Formula  Space group  System  Method  Remark  N(E) within ~0.4 eV of EF [states/eV per atom]
hexagonal BaGa  P6₃/mmc, #194  neutral missing gallium atom, 24-atom cell  optB88-vdW  doubtful  0.819
rhombohedral Ti₄Ni₃  R-3, #148  manganese at the titanium position (site 1 of 3), 1 in 16  DFT-r2SCAN  -  1.094